trigonal Ca2BaP2 [P-3m1], neutral V_Ca, 45-atom supercell
functional: DFT-LDA
net spin magnetic moment per cell: 2 μB
maximum site-projected spin moment: 0.155 μB

beta-silicon nitride, Ag_Si, substitution level 1/18
functional: HLE16
net spin magnetic moment per cell: 3 μB
maximum site-projected spin moment: 0.646 μB

trigonal Ca2RaSb2 [P-3m1], Sn_Sb, substitution level 1/12
functional: PBEsol+SOC
remark: doubtful: the moment doesn't fit the electron count, so bands are partly filled on this k-mesh
net spin magnetic moment per cell: 0.650 μB
maximum site-projected spin moment: 0.128 μB
maximum absolute local orbital moment: 0.037 μB

orthorhombic Al6P5As [C222], Ge_Al (next to 4 P), 4.17% Ge substitution
functional: DFT-LDA
remark: doubtful
net spin magnetic moment per cell: 0.000 μB
maximum site-projected spin moment: 0.000 μB

orthorhombic Al3NP2 [Imm2], Ge_N, substitution level 1/9
functional: DFT-LDA
remark: doubtful
net spin magnetic moment per cell: 0.000 μB
maximum site-projected spin moment: 0.000 μB

rhombohedral AcCsS2 [R-3m], P_S, substitution level 1/14
functional: r2SCAN meta-GGA
net spin magnetic moment per cell: 1 μB

rhombohedral BiCu2KCl6 [R-3], neutral V_Bi, 40-atom supercell
functional: PBEsol+D3
net spin magnetic moment per cell: 3 μB
maximum site-projected spin moment: 0.313 μB

ADP (H6PNO4) [I-42d], Si_P, substitution level 1/4
functional: DD-RSH-CAM
net spin magnetic moment per cell: 1 μB